{"compound": "CaTiO₃(100)/CuGaS₂(110) heterojunction", "method": "r²SCAN+rVV10 with HSE06 band edges", "valence band offset Ev(film) − Ev(substrate) [eV]": -2.91, "conduction band offset Ec(film) − Ec(substrate) [eV]": -1.16}